Simulation summary

According to r2SCAN on HSE06 geometries, Bi on a lattice site paired with Pt on a lattice site in c-Si (charge 0, spin 1/2, about Cs symmetry, nucleus: Si with 4 Si at 2.35 to 2.36 Å, 3.47 Å from the atom with the most spin) (remark: the ground state is unsure; the isotropic part lacks core polarization) has a ²⁹Si Fermi contact term of -21.9 MHz and a b(²⁹Si) (A∥ = a + 2b) of -2.86 MHz. According to r2SCAN on HSE06 geometries, Cl at the C position paired with Ga at the Si position in 4H-SiC (4H polytype, charge +1, spin 1/2, on the hexagonal site of C and the hexagonal site of Si, about Cs symmetry, nucleus: Si with 3 C at 1.83 Å, 1 Cl at 2.47 Å and 3 Si at 2.62 to 2.63 Å, with the most spin) (remark: the isotropic part lacks core polarization) has a ²⁹Si Fermi contact term of -131 MHz and a b(²⁹Si) (A∥ = a + 2b) of -44.9 MHz.